Calculated properties

- Ru(dmpd)2 adsorbed on Ru(0001), dmpd: 2,4-dimethylpentadienyl: optB88-vdW//rev-vdW-DF2 (remark: the same calculation in rev-vdW-DF2 missed its lab check on binding energies) harmonic-oscillator adsorption free energy at 10 Pa, 200 °C 0.20 eV, harmonic-oscillator adsorption free energy at 10 Pa, 300 °C 0.48 eV, harmonic-oscillator adsorption free energy at 10 Pa, 400 °C 0.76 eV